Ga in place of one Sc atom 2.6 Å below the Sc-terminated ScSi(010) surface, axes c < a < b by r2SCAN+rVV10 on rescaled rev-vdW-DF2 geometries (remark: the same calculation in rev-vdW-DF2 missed its lab check on pure metals; run without spin, though it may be magnetic; reference state: run without spin, though it may be magnetic) -> energy change on moving the impurity to this site from an equivalent site 4.8 Å below the surface -0.06 eV
CoSi2 (Fm-3m), P trapped at a vacancy of Co, P next to 8 Si by r2SCAN -> net Bader charge of phosphorus -1.66 e, V_Bader(P) 19.2 Å^3
NbN (P-6m2, hexagonal), Ti substituting for Nb (Ti_Nb), Δμi ≤ 0 and vacancy E_f ≥ 0 as the only bounds on the rich limits, no limits from other compounds by optB86b-vdW on r2SCAN geometries (remark: not checked against measurements) -> dissolution energy of Ti from bulk Ti (Nb-rich) -0.63 eV, dissolution energy of Ti from bulk Ti (N-rich) -3.30 eV
amorphous In-Ga-Zn oxide (In:Ga:Zn = 3:2:1), O atom (neighbours Ga at 1.80 Å (which has 4 O), In at 2.10 Å (5 O), In at 2.16 Å (6 O)), defect-free, quenched sample 6 by LAK ΔSCF on r2SCAN geometries (remark: not checked against measurements; a learned potential made the glass) -> O 1s chemical shift in binding energy, referenced to the average of all O sites in the defect-free film 0.19 eV
wurtzite ZnO (P63mc, hexagonal), Cu-N pair (Cu_Zn–N_O), charge -1, spin 1/2, about C3v symmetry, nucleus: Cu with 1 N at 1.87 Å and 3 O at 2.04 Å, part of the defect and with the most spin by HSE06 (remark: transition-metal guests' couplings missed their lab check; much of the isotropic part may be the PAW potential's error; the orbital term is left out, and may be large) -> isotropic hyperfine coupling constant a_iso for ⁶³Cu 6.02 MHz
Ru(10-10) + 17.4 Br/nm² (adsorbed on the bare surface), 0.92 nm² supercell by r2SCAN+rVV10 (remark: a lower structure may exist; a rebuilt layer, which a real surface needn't reach; its electronic state is in doubt; r2SCAN+rVV10's magnetism here may be an artefact; this method missed its lab check on level shifts) -> electronic work function 6.25 eV, change in work function from the unmodified surface 1.39 eV
pristine GaP(110) surface, etch step *GaBr + HBr(g) → *GaBr-Br + H (on 1 P), where Br is shared with Ga (HBr splitting its H-Br bond; once the site has reacted with 1 HBr), 1.25 nm² supercell by r2SCAN+rVV10 (remark: the product is barely a minimum) -> ZPE(product) − ZPE(separated reactants) 0.09 eV
HfB2 (P6/mmm, hexagonal), Ta impurity, Δμi ≤ 0 and vacancy E_f ≥ 0 as the only bounds on the rich limits, no limits from other compounds by RPBE on r2SCAN geometries (remark: not checked against measurements; may not be converged with the cell's size; this route is in doubt) -> equilibrium Ea for interstitial diffusion from the ground-state site, Hf-rich 14.70 eV, equilibrium Ea for interstitial diffusion from the ground-state site, B-rich 17.63 eV